Computed values

formula; symmetry; case; functional; calculated band gap [eV]
orthorhombic GdErB3C2; Pmmm; (2+2) SL; HISS; 0.0
tetragonal NbWGa; I4mm; -; r²SCAN; 0.0
orthorhombic CsAuHgSe2; Cmme; -; LDA; 1.1
orthorhombic TaNbFe; Fmmm; -; PBEsol; 0.0